Within r2SCAN meta-GGA, a single phosphorus impurity atom in epsilon-FeSi-type NiSi is found to have a heat of solution of P of 0.80 eV, a heat of solution of P at saturation of 1.09 eV and a change of volume by one atom of P of 1.5 Å³.

Within r2SCAN meta-GGA, a single phosphorus impurity atom in Nb3AlC2 (P6_3/mmc) is found to have a heat of solution of P of -0.06 eV, a heat of solution of P at saturation of 1.85 eV and a change of volume by one atom of P of -4.7 Å³.

A single phosphorus impurity atom in ordered Ta0.25Nb0.75C (Cmmm) was studied in r2SCAN meta-GGA, where its heat of solution of P equals 1.50 eV, its heat of solution of P at saturation equals 2.53 eV and its change of volume by one atom of P equals 10.3 Å³.

A single phosphorus impurity atom in Hf2CoSi2 (C2/m) was studied in r2SCAN meta-GGA, where its heat of solution of P equals -1.80 eV, its heat of solution of P at saturation equals 0.46 eV and its change of volume by one atom of P equals -2.7 Å³.

Within r2SCAN meta-GGA, a dilute P solute in B20 CoSi (P213) is found to have a heat of solution of P of -0.42 eV, a heat of solution of P at saturation of 0.68 eV, a change of volume by one atom of P of -0.5 Å³ and an excess of the heat at saturation over that from the element of 1.11 eV.

Within r2SCAN meta-GGA, a single phosphorus impurity atom in ordered TiGe0.5Si1.5 (Pmmn) is found to have a heat of solution of P of -0.38 eV, a heat of solution of P at saturation of 0.70 eV and a change of volume by one atom of P of -3.7 Å³.

Within r2SCAN meta-GGA, a single phosphorus impurity atom in CrB-type YGe is found to have a heat of solution of P of -1.40 eV, a heat of solution of P at saturation of 1.12 eV, a change of volume by one atom of P of -2.8 Å³ and an excess of the heat at saturation over that from the element of 2.52 eV.

A single phosphorus impurity atom in ordered Hf0.25Zr0.75C (Pm-3m) was studied in r2SCAN meta-GGA, where its heat of solution of P equals -1.23 eV, its heat of solution of P at saturation equals 1.17 eV and its change of volume by one atom of P equals 10.7 Å³.